Computed values

TaTiSi2 (Pmmm)
functional: PET-OMat-S (machine-learned potential)
remark: without LO-TO splitting
highest phonon wavenumber at q = 0 (without LO–TO splitting): 389 1/cm

Ag2PdSn (P3m1)
functional: PBEsol
formation energy per atom: -0.05 eV per atom